Simulation summary

| Crystal | Space group | System | Functional | Remark | Result |
|---|---|---|---|---|---|
| Cd6S2SeTe3 | P3m1 | - | PET-OMat-S (machine-learned potential) | - | heat of formation -0.51 eV per atom |
| Co2PdSn4 | R-3m | - | r²SCAN | without LO-TO splitting | highest-frequency Γ mode without LO–TO splitting 213 cm^-1 |
| SrGeNb2O8 | C2/m | -3% biaxial strain in the (001) plane | N12 | - | calculated band gap Eg 4.01 eV |
| ScAgGa | P-6m2 | - | MACE-MPA-0 (machine-learned potential) | - | mean atomic volume 18.8 Å³ per atom |
| RbTlI2O6 | Pm | - | HSE | - | mass density 5.502 g/cc; mean NN distance 2.039 angstrom; a 4.572 angstrom; unit-cell parameter b 6.415 angstrom; c lattice constant 6.582 angstrom; β (conventional cell) 90.15 deg |
| KMoCl6 | R-3 | - | GGA-PBEsol | - | DOS within ~0.2 eV of EF 0.729 states/eV per atom; spin polarization near EF 99.55 %; arithmetic mean of the Voigt and Reuss shear moduli 3.05 GPa; polycrystalline Young's modulus (Hill) 8.29 GPa; stiffness matrix element C11 16.18 GPa; stiffness matrix element C12 8.40 GPa |
| W2IrCo | P4/mmm | - | r²SCAN | - | (ρλ)_ab 7.370 10⁻¹⁶ Ω m²; ρ0λ along c 12.59 10⁻¹⁶ Ω m² |
| CaNiPdSi2 | I-4m2 | - | PET-OMat-S (machine-learned potential) | - | mean atomic volume 16.6 Å³ per atom |